First-principles data

When (cyclopentadienyl)tris(dimethylamido)hafnium adsorbed on a full inhibitor layer of ethanethiol (bound by EtSH → C2H5S* + ½ H2; 6.1 per nm²), less one molecule per cell, on bare Cu(111) surface (A = 1.48 nm² per cell) is calculated with transition-state theory on r2SCAN+rVV10 (remark: not checked against measurements; with estimated vibrations), the k_B T² d ln k_des/dT for molecular desorption at 250 °C is 0.67 eV, the log10 of the attempt frequency for molecular desorption in s⁻¹ at 250 °C is 19.1, the log10 of the rate coefficient for molecular desorption in s⁻¹ at 150 °C is 11.1 and the log10 of the rate coefficient for molecular desorption in s⁻¹ at 250 °C is 12.7.
We ran PBEsol on Nb solute atom at a CSL interface of Mo(110) and Ru(0001) (solute coverage 1 atom per 1.05 nm², 15:16 coincidence cell, 24.7° rotation, Ru strained 3% and 0.9%) (remark: the same calculation in r2SCAN missed its lab check; an idealized interface, with no sites tried inside the Ru) and found that its Rice-Wang change in work of separation per solute atom, solute on the Ru fracture surface (negative if embrittling) is 0.64 eV.
We ran optB88-vdW//rev-vdW-DF2 on SiH2Cl2(ad) → SiH2Cl(ad) + Cl(ad) on Co/Si-terminated CoSi(100) precovered with 20.5 × 10¹⁴ Co atoms/cm² (in-plane cell area 1.17 nm²) (remark: the same calculation in rev-vdW-DF2 missed its lab check on clean surfaces' barriers; the saddle is mainly another motion than the bond's breaking; it binds differently on the clean surface; further bonds break past the saddle) and found that its E_TS(covered) − E_TS(clean), both relative to the gas phase is 0.55 eV.
When the reaction Mo(PhEt)2* → Mo(cyclo[C(CHCH3)CHCHCHCHCH])(PhEt)* + H* on Mo(110) precovered with 0.6 PhEt per nm² (1.75 nm² cell, PhEt: ethylbenzene) is calculated with harmonic transition-state theory on rev-vdW-DF2 (remark: this method missed its lab check on clean surfaces' barriers; may be too fast, as any rise to the separated fragments isn't counted), the 200 °C forward rate constant, log10(k/s⁻¹) is 12.3, the 300 °C forward rate constant, log10(k/s⁻¹) is 12.5 and the 400 °C forward rate constant, log10(k/s⁻¹) is 12.6.
When a Ga atom (neighbours O at 1.85, 1.86, 1.89 and 2.10 Å; nearest metal Ga at 2.86 Å; 1.85 Å from the defect) with the most spin in its sphere at an O vacancy (charge +1; the missing O was bonded to 1 In, 1 Ga and 2 Zn; nearest metals Ga at 1.8 Å, Zn at 2.0 Å, In at 2.3 Å, Zn at 2.6 Å and Ga at 3.5 Å) in amorphous InGaZnO4 of low density (5.53 g/cm³) is calculated with LAK on r2SCAN geometries (remark: not checked against measurements; a learned potential made the glass; the isotropic part lacks core polarization; this form is never the stable one in HSE06), the isotropic average Tr(A)/3 of the ⁶⁹Ga hyperfine tensor is 824 MHz, the smallest-magnitude ⁶⁹Ga A-tensor principal value is 791 MHz, the intermediate-magnitude principal component of the gallium-69 hyperfine interaction is 793 MHz and the largest-magnitude principal value of the ⁶⁹Ga hyperfine tensor is 888 MHz.
We ran r²SCAN on an O atom (bonded to 4 Zn; 3.17 Å from the defect) at interstitial H (charge +1; as a hydroxyl; nearest metals Zn at 2.3 Å, Zn at 2.4 Å, Zn at 2.4 Å, In at 2.5 Å and Zn at 2.6 Å) in amorphous In-Ga-Zn oxide (In:Ga:Zn = 1:1:4) (remark: such values missed their lab check; a learned potential made the glass; includes a lasting rearrangement of the glass; the sign means little, as η is near 1) and found that its ¹⁷O quadrupole coupling constant (C_Q) is -2.27 MHz and its η (EFG) is 0.91.
We ran PBEsol on rescaled r2SCAN geometries on one additional F atom incorporated in an amorphous Ta2N matrix (no ZPVE, mean of per-cell values) (remark: not checked against measurements; a cell of the glass isn't fully settled; a most stable site has a host atom moved to another place, and a lower one may have been missed; a learned potential made the glass) and found that its E_sol (most stable site, per atom, vs. F2 gas) is -3.60 eV.
We ran r2SCAN on HSE06 geometries on antisite Al on the N sublattice in w-aluminum nitride (charge +3, spin 1/2, about C1 symmetry, nucleus: N with 4 Al at 1.87 to 1.92 Å, 2.8 Å from the atom with the most spin) (remark: this charge is never the stable one) and found that its C_Q(¹⁴N) is 0.43 MHz and its Voronoi atomic spin population ρ is 0.059 electrons.
We ran r2SCAN+rVV10 on Ru3 supported on 4H-SiC(0001) with one H bonded to every surface Si atom (lowest-energy motif found, surface reactions not excluded) (remark: it reacts with the surface, and a lower structure may well be missing) and found that its d_min(Ru-Ru) in the cluster is 2.83 Å, its shortest adsorbate–H(surface) distance is 1.60 Å, its Bader charge transfer from the cluster to the support (positive when the cluster loses electrons) is -0.46 e, its net spin magnetization of the cluster by Hirshfeld partitioning is 1.7 Bohr magnetons and its adhesion energy of the cluster to the support, without cluster relaxation energy (positive = attractive) is 8.48 eV.
When rupture of the silicon–carbon bond of the low-k organosilicate model compound Si(OSiH3)3-CH3 by the NH2O⁻ anion in an aqueous medium (with 3 extra explicit water molecules and 1 M etchant, via an associative route) is calculated with PBE0-D3(BJ)/SMD//B3LYP-D4 (remark: this method missed its lab check), the Gibbs free energy of association of the separated reactants into the reactant complex at 25 °C is 36.1 kJ/mol, the Gibbs free energy of the first transition state (Si-O bond formation) relative to the separated reactants at 25 °C is 67.0 kJ/mol, the ΔG(INT1, adduct) at 25 °C relative to separated reactants is 36.0 kJ/mol, the relative free energy of TS2 at 25 °C (Si-O bond formation, separated reactants taken as zero) is 83.6 kJ/mol, the free energy of intermediate 2 (an adduct) with respect to the isolated reactants at 25 °C is 72.0 kJ/mol and the Gibbs energy of the third transition state relative to the separated reactants (Si-C breaks and H transfer, 25 °C) is 130.6 kJ/mol.
We ran ωB97M-V//ωB97X-D3(BJ) on formation of a rearranged WH2⁺ ion via e⁻ + WH2F → WH2⁺ + F + 2e⁻ in the gas phase (remark: not checked against measurements) and found that its E_th (thermochemical, 0 K) is 14.18 eV.
When a Hf atom (bonded to 1 N at 1.99 Å and 5 O at 2.04 to 2.36 Å; bonded to the added N; 3.0 Å into the monoclinic HfO2(010) from the electrode's outer plane) at interstitial N (1.7 Å into the monoclinic HfO2(010) from the electrode's outer plane) in a stack of metal-insulator-metal stack of monoclinic (010) HfO2 with (001) TiN electrodes and an additional oxygen dose of 3.7 × 10¹⁴ atoms/cm² is calculated with r2SCAN ΔSCF (remark: atoms' shifts narrowly missed their lab check; one small model of the interface; includes a wider rearrangement of the stack; the shift's zero is unsure by a few tenths of an eV; the frozen core made Hf's shifts 21% too large in test molecules), the Hf 4f CLS vs. the average BE 3–5.5 Å from the metal in defect-free m-HfO2(010) is -0.86 eV.
When a 6-atom Mo cluster on bare WC(0001), ending in W (lowest heaped or upright form) is calculated with r2SCAN+rVV10, the d_min(Mo-Mo) in the cluster is 2.26 Å, the shortest adsorbate–W(surface) distance is 2.50 Å, the Bader charge transfer from the cluster to the support (positive when the cluster loses electrons) is -0.34 e, the net spin magnetization of the cluster by Hirshfeld partitioning is 0.0 Bohr magnetons and the adhesion energy of the cluster to the support, without cluster relaxation energy (positive = attractive) is 18.19 eV.
When an I atom (bonded to Hf; one of 4 alike) of intact adsorbed HfI4 on dried a-SiO2 with strained, exposed Si atoms and 1.4 free OH groups per nm² (at a coverage of 0.69/nm²) is calculated with PBEsol ΔSCF on r2SCAN+rVV10 geometries (remark: its lab check passed, but had no case like this; one small patch, and a learned potential made the glass; the surface is metastable, as it has a lower form; at best metastable, as a reacted form is lower), the I 3d5/2 BE (vs. E_vac of the adsorbate-free surface, one-point calibration to experiment) is 625.17 eV.
We ran rev-vdW-DF2 on CHC adlayer on Si-terminated TiSi2 (C54) (111) (in-plane cell area 1.36 nm²) (remark: not checked against measurements) and found that its average formation energy per adsorbed species at 0.7 per square nanometre, relative to CH4 and H2 in the gas phase is 2.88 eV and its average formation energy per adsorbed species at 2.9 per square nanometre, relative to CH4 and H2 in the gas phase is 2.90 eV.
We ran transition-state theory on r2SCAN+rVV10 on the reaction [C4H10O3P]* + Ru(tmm)(CO)3 → [C4H10O3P]Ru(tmm)(CO)2* + CO (Ru(tmm)(CO)3 = tricarbonyl(trimethylenemethane)ruthenium) at a full inhibitor layer of butylphosphonic acid (bound by BuPO3H2 + OH* → PC4H10O3* + H2O; 5.6 per nm²) on OH-covered Cu2O(100) (5.6 bridging OH per nm²), a model for native Cu oxide (1.43 nm² slab cell, gas phase at 10 Pa) (remark: not checked against measurements; from a constrained structure, not a true saddle; the final products' energy is unknown; with estimated vibrations) and found that its log10 of net reaction events per site per second at 150 °C, disregarding competing reactions is -81.1, its log10 of net reaction events per site per second at 250 °C, disregarding competing reactions is -65.7 and its log10 of net reaction events per site per second at 350 °C, disregarding competing reactions is -55.3.
We ran scalar-relativistic PBE0 on an isolated Sc⁰–Ba⁰ atom pair (head-on impact, CM-frame energies, lowest electronic state obtained) (remark: not checked against measurements) and found that its minimum approach distance at an energy of 1000 eV is 0.612 Å and its minimum approach distance at an energy of 3000 eV is 0.4277 Å.
When the etch step HCl(g) → Cl (on 1 Hf) + H (on 1 O) (HCl splitting its H-Cl bond, starting over Hf and O) on hydroxylated monoclinic HfO2(-111), with 2.3 terminal OH, 2.3 bridging OH and 2.3 H2O per nm² (1.31 nm² cell) is calculated with r2SCAN+rVV10 (remark: not checked against measurements; no saddle was found), the reaction barrier with respect to the path's starting point is 0.00 eV.
We ran rev-vdW-DF2//r2SCAN+rVV10 on the reaction Al(CH3)2* + F* → AlF(CH3)2(g) at the added Al atom (originally bonded to 5 F) on α-AlF3(01-12) with one added AlF3 unit (1.92 nm² cell) (remark: not checked against measurements) and found that its etch product desorption energy is 2.54 eV.
We ran rev-vdW-DF2 on Os on Mo's site in free-standing monolayer 2H-MoTe2 and found that its stable defect charge q (E_F = midgap) is 0.00 e.
When a shorted capacitor of polar (Pca21) Hf0.5Zr0.5O2 (001) between Ir(110) electrodes (8 cation planes thick, ordered alloy, fcc Ir strained to fit the film, abrupt single-domain model, polarization counted from cubic fluorite, polarized from bottom to top, with one O vacancy in the outermost layer at the bottom interface, one per 79 Å², neutral cell, planes counted from the interface that the polarization points away from) is calculated with r2SCAN+rVV10 (remark: not checked against measurements), the local density of states at the Fermi energy in cation plane 1 is 0.058 per eV per cation, the local density of states at the Fermi energy in cation plane 2 is 0.0041 per eV per cation, the local density of states at the Fermi energy in cation plane 3 is 0.00023 per eV per cation, the local density of states at the Fermi energy in cation plane 4 is 1.5e-05 per eV per cation, the local density of states at the Fermi energy in cation plane 5 is 2.8e-05 per eV per cation and the local density of states at the Fermi energy in cation plane 6 is 0.00036 per eV per cation.
When the gas-phase reaction Ru(mmp)3 → Ru(mmp)2 + mmp (mmp: 1-methoxy-2-methyl-2-propoxo) is calculated with ωB97M(2)//PBE0-D3(BJ) (remark: not checked against measurements), the bond dissociation enthalpy at 298 K is 321.5 kJ/mol.
We ran harmonic transition-state theory on optB88-vdW//rev-vdW-DF2 on the dissociation of adsorbed IrF6 into adsorbed IrF5 and F on NH-precovered Ir(111) (3.9 NH per nm²) (in-plane cell area 1.03 nm²) (remark: the same calculation in rev-vdW-DF2 missed its lab check on clean surfaces' barriers; the layer has a lower arrangement that the search missed; the barrier may be far too high, as the path may not begin at the reactant's lowest pose; the search may have missed a lower arrangement of the layer; may be too fast, as any rise to the separated fragments isn't counted) and found that its 200 °C forward rate constant, log10(k/s⁻¹) is 7.7, its 300 °C forward rate constant, log10(k/s⁻¹) is 8.5, its 400 °C forward rate constant, log10(k/s⁻¹) is 9.1 and its base-10 logarithm of the reaction probability per incident gas molecule at 300 °C, if not blocked by the layer is 0.0.
When the gas-phase dissociative ionization e⁻ + ZrF4(SMe2) → ZrF3(SMe2)⁺ + F + 2 e⁻ is calculated with B2GP-PLYP-D3(BJ)//ωB97X-D3(BJ) (remark: not checked against measurements), the E_th (thermochemical, 0 K) is 12.54 eV.